[r2SCAN+rVV10] Ac2CeRb3S6 (space group C2/m, #12): closest Ce–S contact distance = 2.90 Å, closest Ac–S contact distance = 3.00 Å, closest Rb–S contact distance = 3.35 Å